Computed values

* orthorhombic MgN5Sn4 [No. 71]: DFT-PBEsol mean atomic volume 13 Å^3/atom
* monoclinic C6H8Br2N2Ni [No. 13], cell parameters taken from C6H8Cl2N2Ni: r2SCAN+rVV10 (remark: doubtful) reciprocal of the direction-averaged inverse hole effective mass 2.489 m_e